Computed values

Mo(PF2)(PF3) on Mo(110) was studied in rev-vdW-DF2 (remark: some starts fell apart, so it may be short-lived), where its shortest bond from adsorbate Mo to surface Mo equals 2.48 Å, its shortest bond from adsorbate P to surface Mo equals 2.28 Å, its shortest bond from adsorbate F to surface Mo equals 2.30 Å, its longest Mo-P bond length within the adsorbate equals 2.90 Å, its longest F-P bond length within the adsorbate equals 1.75 Å and its Mo-F bond length within the adsorbate equals 2.26 Å.
Within r2SCAN, wurtzite AlN co-doped with 25% Mg and 25% Hf on the cation sublattice, with the dopants restricted to every other basal plane (Al24Mg12Hf12N48 supercell, zero stress, monodomain) (remark: not checked against measurements) is found to have a piezoelectric constant e33 of 1.96 C/m², a piezoelectric constant e31 of -0.52 C/m², a piezoelectric constant e15 of -0.33 C/m² and a piezoelectric constant e31,f of a clamped film of -1.66 C/m².
An O atom (bonded to 1 C at 1.47 Å and 1 Si at 1.65 Å with an angle of 128°; 1.2 Å into the amorphous SiO2 from the interface) in a stack of SiO2 on 4H-SiC(1-100) was studied in r2SCAN ΔSCF on HSE06 geometries (remark: atoms' shifts narrowly missed their lab check; one small model of the interface), where its core-level O 1s binding-energy shift (relative to the mean line inside the amorphous SiO2) equals -0.35 eV.
Within r2SCAN+rVV10, AlMe2Cl adsorbed on bare bixbyite In2O3(111) (coverage 0.56 per nm², reacted: split into AlCH3Cl (on O) and CH3 (on O), 1 Al-C bond opened) (remark: not checked against measurements; electrons probably enter the slab's conduction band, so it's sensitive to the cell and method; counts from the monomer, though the vapour can be largely dimers; other products may be lower) is found to have a reactive adsorption energy from the gas (negative if exothermic) of -2.93 eV.
the gas-phase reaction Rh(Me-amd)(CO)2 → Rh(Me-amd)(CO) + CO (Me-amd: N,N'-dimethylacetamidinate) was studied in a collision-limit estimate on CCSD(T)//PBE0-D3(BJ) with Lindemann falloff (remark: not checked against measurements), where its log10 of an upper bound on the rate constant in s⁻¹ (300 °C, in 100 Pa of N2) equals -1.4.
Within HSE06, a near-interface interstitial H atom in the Al2O3-on-GaN(0001) stack (4.6 Å into amorphous Al2O3 from interface 2, N face (000-1) of GaN against Al2O3, bonded to 1 O at charge +1 and to 1 Al at charge -1) (remark: one site in one model; one charge is only metastable; its depth differs with its charge; this method missed its lab check; includes rebonding) is found to have a mass-weighted displacement ΔQ between the charge states (+1/0) of 6.4 amu^½ Å.
electron-impact ion-pair formation from gas-phase SnCl2(AsH3) producing SnCl2⁻ and AsH3⁺ was studied in B2GP-PLYP-D3(BJ)//ωB97X-D3(BJ) (remark: not checked against measurements), where its thermochemical threshold energy at 0 K equals 8.51 eV.
H at the Σ7 (321) symmetric tilt boundary with a [-111] tilt axis in fcc rhodium (interstitial impurity, 1.23 impurity atoms per nm²) was studied in LAK + Landauer transport (remark: the same calculation in r2SCAN missed its lab check on pure metals' clean boundaries; may not be converged), where its specific resistance added to the clean boundary's equals -0.003 fΩ m², its specific resistance equals 0.492 fΩ m², its mean electron reflection probability equals 53.4 % and its Landauer conductance per area equals 1.085 ×10¹⁵ S/m².